Calculated properties

At the hybrid DFT (HSE06) level, orthorhombic TaIr in Cmcm shows a theoretical bandgap of 0.00 eV.
According to sX-LDA, triclinic Mg2Cd2ZnS5 in P1 (P1 order with 55% unlike pairs) has a theoretical bandgap of 2.64 eV.
At the HISS level, tetragonal SrCa3Mg4 in P4/mmm shows a theoretical bandgap of 0.00 eV.
At the M05-2X level, monoclinic SnPb5S6 in P2/m shows a theoretical bandgap of 2.26 eV.
According to PBEsol+D3(BJ), monoclinic Si2C3 in C2/m (+1% uniaxial strain along [100]) has a theoretical bandgap of 0.68 eV.
According to hybrid DFT (HSE06), tetragonal Be2Mg3SSe4 in I-4m2 has a theoretical bandgap of 3.73 eV.
According to HISS, tetragonal YTaPb in P4/nmm has a theoretical bandgap of 0.00 eV.
According to r²SCAN+rVV10, orthorhombic Ba2MnS3 in Pnma (on the lattice of Ba2ZnS3) has a theoretical bandgap of 1.24 eV.
According to BEEF-vdW, orthorhombic BaSrMg5Au5 in Pmmm has a theoretical bandgap of 0.00 eV.
According to r²SCAN+rVV10, rhombohedral SrPtGe2 in R-3m has a theoretical bandgap of 0.00 eV.
At the DFT (PBEsol) level, rhombohedral Al3PO7 in R3m shows a theoretical bandgap of 5.33 eV.
According to DFT (PBEsol), monoclinic Ta8Nb2Pd in C2/m (+1.6% uniaxial strain along [010]) has a theoretical bandgap of 0.00 eV.